At the DFT (r2SCAN) level, Bi2 Li2 Na1 Sc1 (P-3m1, trigonal) shows a G of 30 GPa and a Young's modulus of 71 GPa.
At the DFT (PBE) level, Ir1 O4 V1 (P-42_1m, tetragonal) shows a G of 90 GPa and a Young's modulus of 241 GPa.
According to r2SCAN+rVV10, Tl4BaSnTe4 (R-3m) has a G of 12.3 GPa and a Young's modulus of 31.6 GPa.
At the DFT (r2SCAN) level, B1 In1 Y3 (Pm-3m, cubic) shows a G of 39 GPa and a Young's modulus of 97 GPa.
According to DFT (PBE), B5 C1 Mg3 (P-62m, hexagonal) has a G of 137 GPa and a Young's modulus of 319 GPa.
At the DFT (r2SCAN) level, In1 La1 Zn1 (P6_3/mmc, hexagonal) shows a G of 37 GPa and a Young's modulus of 92 GPa.
At the DFT (r2SCAN) level, B2 Pt3 (Pbcn, orthorhombic) shows a G of 35 GPa and a Young's modulus of 100 GPa.
At the r2SCAN+rVV10 level, Bi1 Na2 Sb1 (P4/mmm, tetragonal) shows a G of 16 GPa and a Young's modulus of 42 GPa.
According to r2SCAN+rVV10, Cs2 O4 U1 (I4/mmm, tetragonal) (spin-restricted) has a G of 26 GPa and a Young's modulus of 67 GPa.
According to DFT (r2SCAN), C2 In1 Ti3 (P6_3/mmc, hexagonal) has a G of 122 GPa and a Young's modulus of 292 GPa.
At the r2SCAN+rVV10 level, Al1 O6 Ti2 Tl1 (Cm, monoclinic) shows a G of 36 GPa and a Young's modulus of 93.6 GPa.
At the r2SCAN+rVV10 level, Tl2SnCl6 (Fm-3m) shows a G of 11.5 GPa and a Young's modulus of 30 GPa.